We ran PBEsol on r2SCAN geometries on Ru on Nb's site in amorphous NbN (mean over sites) (remark: not checked against measurements; a learned potential made the glass; sites were chosen for an easy hop of the host's atom) and found that its E_bind to an adjacent Nb vacancy (> 0 for attraction) is -0.06 eV.